At the r²SCAN level, Mg on Si's site next to a vacancy of N in β-Si3N4 (P63/m) (charge +1, on the N site with 3 Si at 1.73 Å) (remark: such values missed their lab check) shows a defect-induced change in the 1s binding energy of one nitrogen atom 2.2 Å from the center of the defect (initial-state model, relative to the perfect crystal) of -1.00 eV, a mean initial-state N 1s binding energy shift of 2 atoms at 2.3 Å from the defect centre, relative to the pristine crystal of -1.24 eV, a defect-induced change in the 1s binding energy of one nitrogen atom 2.8 Å from the center of the defect (initial-state model, relative to the perfect crystal) of 1.58 eV, a mean initial-state N 1s binding energy shift of 2 atoms at 2.9 Å from the defect centre, relative to the pristine crystal of 0.77 eV, a mean initial-state N 1s binding energy shift of 2 atoms at 3.3 Å from the defect centre, relative to the pristine crystal of 1.23 eV and a mean initial-state N 1s binding energy shift of 2 atoms at 3.5 Å from the defect centre, relative to the pristine crystal of 1.31 eV.
According to r²SCAN, the (Sn_Ga + F_i) complex in gallium nitride (GaN) (net charge 0 e) (remark: such values missed their lab check) has a mean N 1s BE shift vs. defect-free bulk in the initial-state approximation (2 atoms 2.0 Å from the defect centre, lower-valued of 2 groups at this distance) of -0.02 eV, a N 1s BE(defective) − BE(pristine), initial state only, single atom, higher-valued of 2 kinds of site at 2.0 Å from the defect centre of 0.05 eV, a N 1s binding energy shift from the defect-free crystal in the initial-state approximation, for one atom 3.0 Å from the defect centre (lower value of 2 site types at this distance) of -0.40 eV, an average initial-state N 1s core-level shift (CLS, binding-energy scale) from pristine bulk for 2 atoms in the shell 3.0 Å from the defect center, higher in value of the shell's 2 environments of -0.34 eV, a defect-induced change in the 1s binding energy of one nitrogen atom 3.1 Å from the center of the defect (initial-state model, relative to the perfect crystal) of 0.41 eV and a defect-induced change in the 1s binding energy of one nitrogen atom 3.7 Å from the center of the defect (initial-state model, relative to the perfect crystal) of 0.15 eV.
At the r²SCAN level, vanadium incorporated on the Al sublattice in aluminum nitride (AlN) (net charge +2 e) (remark: such values missed their lab check) shows a mean N 1s BE shift vs. defect-free bulk in the initial-state approximation (3 atoms 1.8 Å from the defect centre, lower-valued of 2 groups at this distance) of 2.36 eV, a N 1s BE(defective) − BE(pristine), initial state only, single atom, higher-valued of 2 kinds of site at 1.8 Å from the defect centre of 2.44 eV and a defect-induced change in the 1s binding energy of one nitrogen atom 3.1 Å from the center of the defect (initial-state model, relative to the perfect crystal) of 1.04 eV.
At the r²SCAN level, the (O_N + V_Si) complex in disilicon dinitride oxide (Si2N2O) (Cmc21) (net charge +1 e) (remark: such values missed their lab check) shows a defect-induced change in the 1s binding energy of one nitrogen atom 3.3 Å from the center of the defect (initial-state model, relative to the perfect crystal) of 0.97 eV, a defect-induced change in the 1s binding energy of one oxygen atom 3.3 Å from the center of the defect (initial-state model, relative to the perfect crystal) of 0.55 eV, a defect-induced change in the 1s binding energy of one oxygen atom 3.6 Å from the center of the defect (initial-state model, relative to the perfect crystal) of 1.04 eV, an O 1s binding energy shift from the defect-free crystal in the initial-state approximation, for one atom 4.0 Å from the defect centre (lower value of 2 site types at this distance) of 0.40 eV, an O 1s BE(defective) − BE(pristine), initial state only, single atom, higher-valued of 2 kinds of site at 4.0 Å from the defect centre of 0.56 eV and a defect-induced change in the 1s binding energy of one nitrogen atom 4.3 Å from the center of the defect (initial-state model, relative to the perfect crystal) of 0.43 eV.